The (010) surface of Zn2NCl (space group Pna21) (10.9 Å film) was studied in PBEsol, where its ionization energy equals 6.3 eV.

Within LDA, Ba2SrCaZr4O12 (space group I4/mmm) (remark: doubtful: it includes the strain energy of another functional's geometry) is found to have an energy of mixing from BaSrZr2O6 and BaCaZr2O6 in the P4/mmm structure of 0.301 meV/atom.

Within r²SCAN, a sheet of HfSn3S8 is found to have an ionization energy of 7.1 eV.

2H delafossite CuInO2(11-20) (8.3 Å slab) was studied in LDA (remark: doubtful: it includes the strain energy of another functional's geometry), where its surface energy equals 1.1 J/m².

Within PBEsol, intermetallic TiAl(11-20) (space group P-6m2) (7.2 Å slab) (remark: doubtful: it includes the strain energy of another functional's geometry) is found to have a surface energy of 1.8 J/m².

S_P in In3PAs2 (space group Pmm2) (1 of 4 replaced) was studied in r²SCAN (remark: doubtful), where its substitution energy equals 0.0 eV.

In experiments on VN (Fm-3m), the work function is 3.56 eV. A (110)-oriented surface of vanadium nitride VN (space group F-43m) (13.8 Å slab) was studied in PBE, where its work function equals 4.6 eV.

Within PBE, a (11-20)-oriented surface of chromium nickel telluride CrNiTe2 (space group P-3m1) (8.0 Å slab) is found to have a surface energy of 0.4 J/m².

As_Ge (site 2 of 6) in SnSiGe2 (space group Pm) (x_As = 16.7%) was studied in PBE, where its lattice constant a equals 7.320 Å, its lattice constant b equals 4.237 Å, its lattice constant c equals 10.09 Å, its mean distance from the doped site to its 4 nearest neighbours equals 2.581 Å and its change in volume per atom equals 1.099 %.

A (100)-oriented surface of tantalum vanadium nitride TaVN2 (space group Imm2) (4.3 Å slab) was studied in PBEsol, where its density of states within about 0.2 eV of the Fermi level equals 1.004 states/eV per atom.

Cs2FI(100) (space group P4/mbm) (13.1 Å slab) was studied in HSE06, where its ionization energy equals 4.1 eV.

Ge2STe (space group Cm) was studied in TPSS (remark: doubtful: it includes the strain energy of another functional's geometry), where its formation energy equals -0.1 eV per atom.